Calculated properties

At the AM05 level, TaNb₃As₄Se₄ [C2] (remark: doubtful: it includes the strain energy of another functional's geometry) shows an energy of mixing from TaAsSe and NbAsSe in the Immm structure of -1.268 meV/atom.

At the HSE level, TaNbAs₂Se₂ [C2/c] (remark: doubtful: the cell and its end members may not have kept one structure) shows an energy of mixing from TaAsSe and NbAsSe in the Immm structure of -2.224 meV/atom.